Simulation summary

Task: estimate the PET-MAD-S 1.6 (machine-learned potential) result for Sr₄SbBiO in I4mm.
Answer: elastic constant C44 24.65 GPa, Poisson's ratio (Hill average) 0.201, longitudinal speed of sound in a polycrystal 3.720 km/s, transverse speed of sound in a polycrystal 2.275 km/s and elastic Debye temperature 237.3 K

Task: estimate the PET-OMat-S (machine-learned potential) result for LaPd₃Au₂ in P6/mmm.
Answer: elastic constant C44 37.57 GPa, Poisson's ratio (Hill average) 0.331, longitudinal speed of sound in a polycrystal 3.888 km/s, transverse speed of sound in a polycrystal 1.956 km/s and elastic Debye temperature 241.2 K